Computed values

tetragonal Fr2MoOCl5 (#107), neutral Cl self-interstitial (Cl_i), periodic cell with 36 atoms by r²SCAN (remark: doubtful: the moment doesn't fit the electron count, so bands are partly filled on this k-mesh) => total spin moment per cell 3.66 μ_B, largest local magnetic moment (spin contribution) 0.424 μ_B
triclinic La2Si2O7 (#1), N dopant on an O site (N_O) (site 11 of 14), 1-in-28 replacement by AM05 => total spin moment per cell 1 μ_B, largest local magnetic moment (spin contribution) 0.812 μ_B
triclinic Ag2ZnSnS3Te (#1), As dopant on a Te site (As_Te), 1-in-4 replacement by PBEsol (remark: doubtful: the moment doesn't fit the electron count, so bands are partly filled on this k-mesh) => total spin moment per cell 0.656 μ_B, largest local magnetic moment (spin contribution) 0.138 μ_B
monoclinic Cs2PbTe2 (#15), P dopant on a Te site (P_Te), 1-in-12 replacement by PBEsol => total spin moment per cell 1 μ_B, largest local magnetic moment (spin contribution) 0.183 μ_B
rhombohedral SrSnF6 (#148), neutral vacant Sr site (Va_Sr), periodic cell with 32 atoms by PBEsol => total spin moment per cell 2 μ_B, largest local magnetic moment (spin contribution) 0.240 μ_B
monoclinic BiAlB2O6 (#5), Ge dopant on an Al site (Ge_Al), 1-in-4 replacement by PBEsol => total spin moment per cell 1 μ_B, largest local magnetic moment (spin contribution) 0.178 μ_B
tetragonal Sr8AuAs5 (#82), neutral vacant As site (Va_As) (site 2 of 2), periodic cell with 28 atoms by PBEsol => total spin moment per cell 1 μ_B, largest local magnetic moment (spin contribution) 0.082 μ_B
orthorhombic CsNaTiO3 (#63), Ga dopant on a Ti site (Ga_Ti), 1-in-8 replacement by optB88-vdW => total spin moment per cell 1.001 μ_B, largest local magnetic moment (spin contribution) 0.511 μ_B
monoclinic HfTi2GeO8 (#6), neutral H interstitial defect (H_i), periodic cell with 24 atoms by r²SCAN (remark: doubtful) => total spin moment per cell 1 μ_B, largest local magnetic moment (spin contribution) 0.301 μ_B
SrCeN2 (R-3m), neutral Sr vacancy, 28-atom cell by PBEsol => total spin moment per cell 2 μ_B, largest local magnetic moment (spin contribution) 0.167 μ_B
LiBiZr2O6 (R3), F substituting for O (site 2 of 2), 8.33% F by HLE16 => total spin moment per cell 0.999 μ_B, largest local magnetic moment (spin contribution) 0.464 μ_B
monoclinic La2CrO6 (#15), Cl dopant on an O site (Cl_O) (site 3 of 3), 1-in-24 replacement by PBEsol => total spin moment per cell 1 μ_B, largest local magnetic moment (spin contribution) 0.320 μ_B
La2LuScO6 (P-6m2), F substituting for O (next to 3 Lu), 1 in 24 by HSE06 => total spin moment per cell 1 μ_B, largest local magnetic moment (spin contribution) 0.049 μ_B
monoclinic Ga7AlP8 (#6), neutral vacant Ga site (Va_Ga) (site 1 of 5), periodic cell with 32 atoms by r²SCAN (remark: doubtful: the moment doesn't fit the electron count, so bands are partly filled on this k-mesh) => total spin moment per cell 2.852 μ_B, largest local magnetic moment (spin contribution) 0.379 μ_B
tetragonal Cr4Fe5 (#139), vanadium dopant on a Cr site, 1-in-12 replacement by SOGGA11 (remark: doubtful) => total spin moment per cell 28.63 μ_B
rutile RuO2, Mn dopant on a Ru site (Mn_Ru), 1-in-8 replacement by PBEsol (remark: doubtful) => total spin moment per cell 1.479 μ_B